Calculated properties

interstitial C at the metastable form of the coincidence interface of Al-terminated θ-CuAl2(001) with N-terminated WC-type TaN(0001), most stable site, solute coverage 1 atom per 1.08 nm², 3:15 coincidence cell, 15° rotation, TaN strained 0.1% and -3.7%
functional: r²SCAN
remark: an idealized interface, with no sites tried inside the TaN; the clean interface may be only metastable; a lower structure may exist
shortest C-Al distance from the solute: 1.98 Å
Bader charge of the C solute: -3.43 e
Voronoi volume of the C solute: 9.1 Å³

interstitial C at the coincidence interface of Al-terminated θ-CuAl2(001) with Ti(0001), most stable site, one solute atom per 1.08 nm², matched at 3:15 surface cells, rotated by 15°, Ti strained by 0.1% and -3.6%
functional: r²SCAN
remark: an idealized interface, with no sites tried inside the Ti; the partner has distorted; the host has moments that may be an artifact; the interface was relaxed in a higher electronic state
shortest C-Al distance from the solute: 2.03 Å
shortest C-Ti distance from the solute: 2.05 Å
Voronoi volume of the C solute: 9.4 Å³